Computed values

ωB97M-V/SMD//B3LYP-D4 with no outer waters run on aqueous-phase [Sn(H₃SiO₄)(OH)₄(H₂O)]−, octahedral, singlet, ligand bound by 1 O, protonated at O ×3; ligand, in any protonation state: silicate finished: Wiberg index of the tin–oxygen bond to the ligand = 0.48, lowest Wiberg index between tin and a hydroxo ligand = 0.52, greatest Wiberg bond index from Sn to a hydroxido ligand = 0.58, Sn–OH2 Wiberg bond index = 0.24
RPBE//rev-vdW-DF2 run on *CH₃CC → *CH₂CC + *H on the Al/Ru-terminated RuAl(110) facet (remark: not checked against measurements) finished: reaction energy for separately adsorbed reactants and products = 0.21 eV
r2SCAN+rVV10 run on 3C-SiC(001)-2×1, otherwise covered with H, reaction H(g) + CH3* → CH4(g) (abstraction by a radical) at a surface Si atom, H on an adjacent Si, 1.52 nm² surface cell (remark: not checked against measurements) finished: reaction energy after desorption of the gaseous product, relative to the separated reactants = -1.27 eV, product-complex energy relative to the separated reactants (products adsorbed, not yet desorbed) = -1.37 eV, product desorption energy = 0.10 eV
r2SCAN+rVV10 run on tetragonal (P42/nmc) phase of HfO₂ doped with Gd on 6.25% of cation sites, with 1.56% of the O sites vacant for charge compensation, coherent with the (001) plane of the polar phase at 0% biaxial strain, in its own most stable orientation, one SQS supercell (Hf₃₀Gd₂O₆₃) (remark: this method missed its lab check; the tetragonal cell is distorted, and is tetragonal only on average) finished: energy referenced to the polar Pca21 film = 40.0 meV per formula unit